Calculated properties

Ca2HfOS3 in Immm was studied in DD-r2SCANH, where its theoretical band gap equals 2.91 eV. GeHfO3 in P21/m was studied in HSE06, where its theoretical band gap equals 3.51 eV.